4H-SiC channel with an a-Nb0.9In0.1O2.4 dielectric; r2SCAN with hybrid band edges (remark: a learned potential made the glass); hole barrier 2.291 eV
P-4m2 AlInAs2(112) [zincblende (110)] on Fm-3m K2SiF6(110); r2SCAN+rVV10 with HSE06 band edges; valence offset (film less substrate) 6.93 eV; conduction offset (film less substrate) -1.88 eV